First-principles data

Compound  Space group  Functional  Result
lithium bismuth cadmium chloride (LiBiCdCl$_{6}$)  P312, trigonal  r2SCAN+rVV10  highest hole effective mass in any crystal direction 2.37 mₑ; VB1–VB2 splitting at the VBM 0.62 eV; minimum interband spacing to the next-higher band over near-edge electron states 0.92 eV; minimum VB1–VB2 splitting over states near the VBM 0.43 eV
Cd(BF4)I  C2  r2SCAN  highest hole effective mass in any crystal direction 40.07 mₑ; VB1–VB2 splitting at the VBM 0.66 eV; minimum interband spacing to the next-higher band over near-edge electron states 3.16 eV; minimum VB1–VB2 splitting over states near the VBM 0.54 eV
InCl3  C2/m  r2SCAN+rVV10  highest hole effective mass in any crystal direction 6.79 mₑ; VB1–VB2 splitting at the VBM 0.15 eV; minimum interband spacing to the next-higher band over near-edge electron states 0.63 eV; minimum VB1–VB2 splitting over states near the VBM 0.01 eV
SrCd2Br6  C2/m  r2SCAN  highest hole effective mass in any crystal direction 5.17 mₑ; VB1–VB2 splitting at the VBM 0.18 eV; minimum interband spacing to the next-higher band over near-edge electron states 1.08 eV; minimum VB1–VB2 splitting over states near the VBM 0.00 eV; energy separation between the CBM and the opposite-spin conduction band edge 0.00 eV; absolute VBM offset between spin channels 0.00 eV
aluminium arsenate (AlAsO$_{4}$)  Cmmm, orthorhombic  r2SCAN+rVV10  highest hole effective mass in any crystal direction 1.79 mₑ; VB1–VB2 splitting at the VBM 0.77 eV; minimum interband spacing to the next-higher band over near-edge electron states 3.50 eV; minimum VB1–VB2 splitting over states near the VBM 0.72 eV
yttrium bismuth chloride (YBiCl$_{6}$)  Amm2, orthorhombic  r2SCAN+rVV10  highest hole effective mass in any crystal direction 4.25 mₑ; VB1–VB2 splitting at the VBM 0.29 eV; minimum interband spacing to the next-higher band over near-edge electron states 0.66 eV; minimum VB1–VB2 splitting over states near the VBM 0.11 eV
InGeAsO6  P312  r2SCAN+rVV10  highest hole effective mass in any crystal direction 12.84 mₑ; VB1–VB2 splitting at the VBM 0.30 eV; minimum interband spacing to the next-higher band over near-edge electron states 3.96 eV; minimum VB1–VB2 splitting over states near the VBM 0.04 eV
vacancy-ordered double perovskite cesium tin(IV) bromide  Fm-3m, cubic  r2SCAN  highest hole effective mass in any crystal direction 1.73 mₑ; VB1–VB2 splitting at the VBM 0.00 eV; minimum interband spacing to the next-higher band over near-edge electron states 4.10 eV; minimum VB1–VB2 splitting over states near the VBM 0.00 eV; energy separation between the CBM and the opposite-spin conduction band edge 0.00 eV; absolute VBM offset between spin channels 0.00 eV